{"formula": "CsCu2TaSe4", "sg": "Ama2", "xc": "r2SCAN+rVV10", "G-modulus [GPa]": 8.5, "modulus of elasticity [GPa]": 22.9}
{"formula": "Mg2Zn3SeS4", "sg": "I-4m2", "xc": "r2SCAN", "G-modulus [GPa]": 27, "modulus of elasticity [GPa]": 71}